Calculated properties

Compound, Symmetry, Functional, Lowest ω_opt(Γ) from HSE06 (< 0 if imaginary) [cm⁻¹], "ω_max(Γ) (HSE06, no LO-TO splitting) [cm⁻¹]", "Lowest phonon frequency at cell-doubling wavevectors (HSE06, negative if imaginary) [cm⁻¹]", "HSE06 imaginary soft-mode frequency (most negative value, 0 if none) [cm⁻¹]", Phonon ω_max (HSE06) [cm⁻¹], Average phonon frequency (HSE06) [cm⁻¹]
YInSe3, Cmc21, harmonic phonons in HSE06+D3 (as a correction to r²SCAN+rVV10's), 33, 245, 11, 0, 270, 139